First-principles data

Formula, System, Method, Remark, out-of-plane IR intensity per cell [km/mol]
α-cristobalite SiO2(101) surface with 4.9 single silanol groups per nm², "band of the O-H stretch of OH bonded to Hf (the higher in wavenumber of 2 such; one mode per cell) at the reacting site after the step Hf-O-H* + SiCl4 → Hf-O-SiCl3* + HCl (earlier: HfCl4 binds at O-H and loses Cl as HCl, then H2O replaces the grafted group's Cl with OH, releasing HCl (three times)), simulation cell of 1.6 nm²", PBEsol, not checked against measurements; a dipole slope is far from the other methods'; the product may have lower forms, 3.3
"hydroxylated α-Al2O3(0001), with 15.3 bridging OH per nm²", "band of the Hf-O stretch of O bonded to C and Hf (one mode per cell) at the reacting site after the step O-H* + Hf(MeCp)2Me(OMe) → O-Hf(MeCp)2(OMe)* + CH4, 1.4 nm² cell", rev-vdW-DF2, "not checked against measurements; the product may have lower forms; less sure, as it couples to atoms that were held", 0.0
AlN(10-10) with all Al on-top sites singly occupied by NH2 and all N on-top sites by H, "band of the symmetric N-C stretch of CH3 bonded to N (mixed with the rock of CH3 bonded to N; 3 modes per cell) at the reacting site after the step N-H* + Hf(NMe2)4 → N-Hf(NMe2)3* + HNMe2, simulation cell of 0.9 nm²", r²SCAN+rVV10, not checked against measurements; noisy force constants; the product may have lower forms, 47
clean Ru(0001) surface, "band of the scissor of CH2 bonded to C and three Ru (one mode per cell) at the reacting site before the step Et* + H* → C2H6 (earlier: C2H6 dissociates at a bond to H), simulation cell of 1.0 nm²", r²SCAN+rVV10, not checked against measurements, 0.1